Calculated properties

## tetragonal PtPd$_2$In (P4/mmm, #123)
DFT (PBEsol) results
elastic constant C13: 170.7 GPa
elastic constant C33: 233.4 GPa
elastic constant C44: 88.70 GPa
Poisson's ratio (Hill average): 0.362
longitudinal speed of sound in a polycrystal: 4.413 km/s
transverse speed of sound in a polycrystal: 2.053 km/s

## rhombohedral BaBi$_2$Ga$_2$O$_7$ (R32, #155)
SCAN+rVV10 results
remark: doubtful: it includes the strain energy of another functional's geometry
formation energy: -1.90 eV/atom

## tetragonal CrCo$_8$ (I4/mmm, #139)
PET-OMat-S (machine-learned potential) results
bulk modulus: 157 GPa

## δ-AuSn (P63/mmc), +2% biaxial strain in the (0001) plane, other dimensions held
DFT (PBEsol) results
theoretical band gap: 0.00 eV
experiment: unstrained AuSn (B8_1, P63/mmc): band gap = 0 eV (a metal, no gap)

## Rb2TiClBr5 (I4mm), on the lattice of Rb2ZrClBr5
r2SCAN0 results
onset of strong absorption (10 per μm): 4.096 eV
reflectance at 589 nm: 9.339 %
refractive index at 589 nm: 1.880
extinction coefficient at 589 nm: 0.000
refractive index at 193 nm: 1.403
extinction coefficient at 193 nm: 0.930

## monoclinic Co$_3$PdTe$_8$ (C2/m, #12), +1.6% axial strain along [010] at fixed cross-section
DFT (PBEsol) results
density of states within about 0.4 eV of the Fermi level: 0.547 states/eV per atom
energy relative to the unstrained cell: 2.085 meV/atom
uniaxial stress, positive in tension: 1.820 GPa

## trigonal In$_3$AlNAs$_3$ (P3m1, #156), in the Ga$_3$AlNAs$_3$ lattice
HSE06 hybrid DFT results
density of states within about 0.2 eV of the Fermi level: 0.042 states/eV per atom

## trigonal Ti$_5$Mo$_4$ (P-3m1, #164), +1.2% equibiaxial strain in (10-10)
PET-OMat-S (machine-learned potential) results
energy relative to the unstrained cell: 1.268 meV/atom
mean in-plane stress, positive in tension: 0.899 GPa

## scheelite-type BaWO4 (I41/a), +2.25% shear strain between [001] and [110]
mBEEF results
remark: doubtful
electron effective mass: 3.00 m_e

## bismuth-IV (Cmce, #64), -2.25% equibiaxial strain in (010)
DFT (PBEsol) results
remark: doubtful
energy relative to the unstrained cell: 8.264 meV/atom

## TaV2Si6 (C222), at 2.5 GPa
DFT (PBEsol) results
volume: 13.0 Å³/atom

## BaSiO3 (P212121), -1.2% biaxial strain in the (001) plane
rigid-ion Morse (force field) results
energy relative to the unstrained cell: 1.547 meV/atom
mean in-plane stress, positive in tension: -1.265 GPa

## Rb2NaTa3Se9 (P-3m1)
r2SCAN meta-GGA results
formation energy: -0.88 eV/atom

## PdAu2In2 (P-3m1)
r2SCAN meta-GGA results
density of states within about 0.2 eV of the Fermi level: 0.356 states/eV per atom

## rhombohedral MgLa$_2$SiSe$_6$ (R-3, #148)
r2SCAN meta-GGA results
volume: 24.5 Å³/atom

## tetragonal Ba$_2$Mg$_4$GaSn$_3$ (P-4m2, #115), +1.5% axial strain along [001] at fixed cross-section
DFT (PBEsol) results
density of states within about 0.2 eV of the Fermi level: 0.369 states/eV per atom
energy relative to the unstrained cell: 1.180 meV/atom
uniaxial stress, positive in tension: 1.056 GPa